compound & method & remark & result \\
\hline
gas-phase formation of WH(O)Cl$_3$ and Al(CH$_3$)$_2$Cl from WOCl$_4$ and AlH(CH$_3$)$_2$ via ligand exchange & PW6B95-D3(BJ)//ωB97X-D3(BJ) & not checked against measurements; one step's saddle wasn't found in DFT & 298 K enthalpy of the transition structure for elementary step 2 of 2 on the singlet PES relative to infinitely separated reactants -98.3 kJ mol⁻¹ \\
gas-phase formation of BClF$_2$ and BCl$_2$F from BF$_3$ and BCl$_3$ via ligand exchange & CCSD(T)//ωB97X-D3(BJ) & not checked against measurements & 298 K enthalpy of the transition structure for elementary step 1 of 2 on the singlet PES relative to infinitely separated reactants 65.3 kJ mol⁻¹ \\
the gas-phase ligand exchange WF6 + Al(N(CH3)2)3 → W(N(CH3)2)F5 + Al(N(CH3)2)2F & r2SCAN-D4//ωB97X-D3(BJ) & not checked against measurements & 298 K enthalpy of the transition structure for elementary step 1 of 2 on the singlet PES relative to infinitely separated reactants -17.5 kJ mol⁻¹ \\
gas-phase ligand exchange Nb((CH3)3CN)(N(CH3)2)3 + BH3 → NbH((CH3)3CN)(N(CH3)2)2 + BH2N(CH3)2 & PBE0-D3(BJ)//ωB97X-D3(BJ) & not checked against measurements & 298 K enthalpy of the transition structure for elementary step 2 of 2 on the singlet PES relative to infinitely separated reactants -95.1 kJ mol⁻¹ \\